Compound & Space group & Theory & Bulk modulus K [GPa] \\
\hline
PbSn$_3$O$_8$ & P2 & r2SCAN+rVV10 & 185 \\